Compound, Case, Method, Remark, Total electron-impact ionization cross section at 50 eV [Å²], Total electron-impact ionization cross section at 70 eV [Å²], Total electron-impact ionization cross section at 100 eV [Å²], Total electron-impact ionization cross section at 200 eV [Å²], Total electron-impact ionization cross section at 500 eV [Å²], Total electron-impact ionization cross section at 1000 eV [Å²]
gaseous α-terpinene, "name: 1-isopropyl-4-methyl-1,3-cyclohexadiene", binary-encounter-Bethe (BEB) theory on Hartree-Fock orbitals with an ωB97M-V threshold, not checked against measurements, 22.7, 24.1, 23.5, 18.6, 10.8, 6.56
gaseous Nb(NtBu)(OH), name: (tert-butylimido)(hydroxo)niobium, binary-encounter-Bethe (BEB) theory on Hartree-Fock orbitals with an ωB97M-V threshold, not checked against measurements; Hartree-Fock's electronic state may differ from DFT's; a ground state's spin is unsure, 18.5, 19.5, 19.1, 15.2, 9.00, 5.47